DFT results

HSE06 run on β-N4Si3 (P63/m, #176), Os on the Si site (Os_{Si}), μ_tot(q = -4) = 2 μB, μ_tot(q = -5) = 1 μB, q = -5 in a metastable atomic configuration (remark: one charge is never the lowest (negative U); the spin is unsure; an unsure charge correction; such values missed their lab check) finished: emission FWHM at 0 K for hole capture in charge state -5 = 0.47 eV
r²SCAN run on 4H-CSi, Se on the C site (Se_{C}), h configuration on the C sublattice, M(q = +1) = 1 μ_B, M(q = 0) = 0 μ_B (remark: such values missed their lab check) finished: emission FWHM at 0 K for hole capture in charge state 0 = 0.46 eV
r²SCAN run on monoclinic HfO2, Cd on the Hf site (Cd_{Hf}), spin state with total moment 2 μB for defect charge +2 and 1 μB for defect charge +1 (remark: the same atoms are lower as another defect; one charge would lose its carrier to a band; depends on the cell's size; such values missed their lab check) finished: PL FWHM (0 K, electron capture, initial charge +2) = 0.37 eV
DD-r2SCAN run on diamond cubic Si, Nb interstitial (Nb_{i}), spin state with total moment 2 μB for defect charge +1 and 1 μB for defect charge 0 (remark: such values missed their lab check) finished: PL FWHM (0 K, electron capture, initial charge +1) = 0.10 eV, emission FWHM at 0 K for hole capture in charge state 0 = 0.10 eV
DD-r2SCAN run on alpha-quartz O2Si, vacancy–B defect pair (Va_{O}–B_{Si}), μ_tot(q = +1) = 0 μB, μ_tot(q = 0) = 1 μB, q = +1 in a metastable atomic configuration (remark: such values missed their lab check) finished: emission FWHM at 0 K for hole capture in charge state 0 = 0.77 eV
HSE06 run on diamond (C), substitutional Ni (Ni_{C}), spin state with total moment 3 μB for defect charge -1 and 2 μB for defect charge -2 (remark: such values missed their lab check) finished: PL FWHM (0 K, electron capture, initial charge -1) = 0.20 eV, emission FWHM at 0 K for hole capture in charge state -2 = 0.23 eV
HSE06 run on wurtzite GaN (P63mc, #186), vacancy–As defect pair (Va_{Ga}–As_{N}), spin state with total moment 1 μB for defect charge -2 and 0 μB for defect charge -3 (remark: such values missed their lab check) finished: emission FWHM at 0 K for hole capture in charge state -3 = 0.36 eV
HSE06 run on diamond-cubic Ge (Fd-3m, #227), vacancy–C defect pair (Va_{Ge}–C_{Ge}), spin state with total moment 2 μB for defect charge -2 and 1 μB for defect charge -3 (remark: the spin is unsure; less sure for a partly filled level; depends on the cell's size; such values missed their lab check) finished: PL FWHM (0 K, electron capture, initial charge -2) = 0.07 eV, emission FWHM at 0 K for hole capture in charge state -3 = 0.06 eV
r²SCAN run on bixbyite In2O3, vacant In site (Va_{In}), In sublattice position coordinated by 6 O atoms, mean separation 2.19 Å, total spin magnetization 0 μB (charge state -1), 1 μB (charge state -2), metastable state of the -1 defect (remark: one charge is never the lowest (negative U); a lower electronic state was found; less sure for a partly filled level; such values missed their lab check) finished: PL FWHM (0 K, electron capture, initial charge -1) = 0.31 eV
HISS run on CuAu-type In0.5Ga0.5As, Ga-on-As antisite defect (Ga_{As}), spin state with total moment 0 μB for defect charge 0 and 1 μB for defect charge -1 (remark: such values missed their lab check) finished: emission FWHM at 0 K for hole capture in charge state -1 = 0.12 eV
HISS run on beta-Ga2O3 (C2/m), As on O's site, on the O site with 4 Ga neighbours at a mean 2.01 Å, net spin 0 μB at charge +3 and 1 μB at charge +2, in a metastable form at charge +2 (remark: it has rearranged away from the named sites; one charge is never the lowest (negative U); the host also self-traps holes; such values missed their lab check) finished: emission FWHM at 0 K for hole capture in charge state +2 = 0.64 eV
HSE06 run on zincblende Si0.5Ge0.5, Se on the Si site (Se_{Si}), ordered alloy, total magnetic moment 1 μB for q = +1 and 0 μB for q = 0 (remark: such values missed their lab check) finished: PL FWHM (0 K, electron capture, initial charge +1) = 0.06 eV, emission FWHM at 0 K for hole capture in charge state 0 = 0.06 eV